Calculated properties

a luzonite AlGa3As4(1 1 0) slab (Ga2As2 termination above GaAlAs2 and, on the other side, GaAlAs2 termination above Ga2As2) was studied in r²SCAN, where its mean surface energy equals 0.75 J/m² and its mean tensile surface stress averaged over directions equals 0.5 N/m.
a Ti3Te4(3 1 -3) slab in C2/m (TiTe2 (out of TiTe4) termination above Ti and, on the other side, 2 Te (out of TiTe4) termination above Ti) was studied in r2SCAN+rVV10, where its mean surface energy equals 0.67 J/m² and its mean tensile surface stress averaged over directions equals 0.2 N/m.
Within r²SCAN, a Rh4TaMg3(0 0 1) slab in Pmmm (Mg termination above Rh and, on the other side, MgRh termination above Mg) is found to have a mean surface energy of 1.63 J/m² and a mean tensile surface stress averaged over directions of 1.0 N/m.
a Ni5Co(2 0 -1) slab in C2/m (CoNi2 termination above 3 Ni and, on the other side, 3 Ni termination above CoNi2) was studied in r²SCAN, where its mean surface energy equals 2.18 J/m² and its mean tensile surface stress averaged over directions equals 2.2 N/m.
a Zn5Rh8B4(1 1 0) slab in Cmmm (Zn termination above B and, on the other side, Rh termination above Zn) was studied in r²SCAN, where its mean surface energy equals 1.87 J/m² and its mean tensile surface stress averaged over directions equals 1.2 N/m.
an Al5Ba5Si(10-11) slab in P-6m2 (Ba (out of BaAl) termination above half a layer of Ba and Al3Si and, on the other side, half a layer of Ba termination above Al (out of BaAl) and Al) was studied in r²SCAN, where its mean surface energy equals 0.64 J/m² and its mean tensile surface stress averaged over directions equals 0.8 N/m.
The (110) surface of Ba2BiCoO6 in I4/mmm (ending in Ba2O2 over BiCoO4 and, on the other side, ending in BiCoO4 over Ba2O2) was studied in r²SCAN, where its mean surface energy equals 0.77 J/m² and its mean tensile surface stress averaged over directions equals 0.4 N/m.
Within r²SCAN, the (001) surface of Mn3Co4Al in I4/mmm (ending in MnAl over 2 Co and, on the other side, ending in 2 Co over 2 Mn) is found to have a mean surface energy of 2.22 J/m² and a mean tensile surface stress averaged over directions of 2.3 N/m.